Crystal, Space group, lab value, Method, Remark, Zone-center transverse-optic mode frequency ω_TO [cm^-1]
1T-PtS2, P-3m1, -, r2SCAN+rVV10, the highest polar mode's, 327
rock-salt CaO, Fm-3m, zone-centre TO phonon = 295 cm⁻¹, DFT-PBEsol, -, 273
rock-salt EuTe, -, zone-centre TO phonon = 102.3 cm⁻¹ (IR measurements), rVV10, -, 114
fluorite CdF2, Fm-3m, "zone-centre TO phonon = 202 cm⁻¹ (fluorite, infrared-active F1u mode)", MS2, -, 221
zinc-blende CdTe, -, "zone-centre TO phonon = 140 cm⁻¹ (single crystal, 293 K, polished on pitch, infrared reflectivity)", r2SCAN+D3, -, 140
zinc-blende GaP, F-43m, zone-centre TO phonon = 367 cm⁻¹ (300 K), HSE06+D3, -, 378
HgCl, I4/mmm, -, PBE+D3, the highest polar mode's, 222
rock-salt RbBr, Fm-3m, zone-centre TO phonon = 88 cm⁻¹ (infrared reflectivity oscillator fit), rev-vdW-DF2, -, 91.5
palmierite-type V2Ba3O8, -, -, PBE0, the highest polar mode's, 900
orthorhombic FeYO3, Pnma, -, BLYP, the highest polar mode's, 502
3C-SiC, F-43m, zone-centre TO phonon = 796 cm⁻¹ (cubic), rVV10, -, 764
sulvanite VCu3S4, -, -, r2SCAN+rVV10, the highest polar mode's, 451
SbSeI, Pnma, -, DFT-PBEsol, the highest polar mode's, 207
wurtzite CdS, P63mc, "zone-centre TO phonon = 235 cm⁻¹ (wurtzite, E1, bulk, Raman spectroscopy)", r2SCAN+rVV10, the highest polar mode's, 238
2H-WSe2, -, -, HSE06+D3, the highest polar mode's, 325
wurtzite CdSe, P63mc, "zone-centre TO phonon = 172 cm⁻¹ (wurtzite, single crystal, E1)", HSE06+D3, the highest polar mode's, 177
β-MnS, F-43m, -, DFT-PBEsol, -, 310
chalcopyrite GaAgS2, -, -, BLYP, the highest polar mode's, 308
cubic BaF2, -, zone-centre TO phonon = 189 cm⁻¹ (infrared absorption maximum), DFT (LDA), -, 200
Nb6K4O17, Pna21, -, DFT-PBE, the highest polar mode's, 886
rock-salt CaS, Fm-3m, zone-centre TO phonon = 229 cm⁻¹, HSE06+D3, -, 249
ErPO4, I41/amd, -, revPBE, the highest polar mode's, 1001
chalcopyrite GaCuS2, -, -, RPBE, the highest polar mode's, 326
rutile MgF2, P42/mnm, -, r2SCAN0, the highest polar mode's, 471